InGaZnO4 with an amorphous structure, Zn atom (neighbours O at 1.92, 1.93 and 2.02 Å; H at 1.87 Å; nearest metal Ga at 2.93 Å; 1.87 Å from the defect) at an O vacancy holding one H (charge +1; as H on metal; the missing O was bonded to 2 In and 2 Zn; nearest metals Zn at 1.9 Å, In at 2.0 Å, In at 2.4 Å, Zn at 2.5 Å and Zn at 3.8 Å) by HSE06 on r2SCAN geometries (remark: such values missed their lab check; a learned potential made the glass; the sign means little, as η is near 1) => quadrupole coupling C_Q of ⁶⁷Zn -28.7 MHz, field-gradient asymmetry η 0.92